Calculated properties

hexagonal GaN, Mg_Ga-Mn_Ga, charge -1, spin 2, about Cs symmetry, nucleus: Ga with 4 N at 1.92 to 1.96 Å, 3.21 Å from the atom with the most spin, mean of 2 alike by DD-PBE0 on HSE06 geometries (remark: the isotropic part lacks core polarization) -> isotropic ⁶⁹Ga hyperfine coupling a 11.3 MHz, axial ⁶⁹Ga hyperfine coupling b (A∥ = a + 2b) 0.74 MHz